{"compound": "GaAu2Y2", "space_group": "Cmmm", "method": "HSE", "remark": "without LO-TO splitting", "highest zone-center phonon [cm⁻¹]": 172}
{"compound": "Pb2Cs2I2Cl3Br", "space_group": "Amm2", "system": "[100], [001] shear strain component = +5.4%", "method": "SG4", "remark": "without LO-TO splitting", "highest zone-center phonon [cm⁻¹]": 215}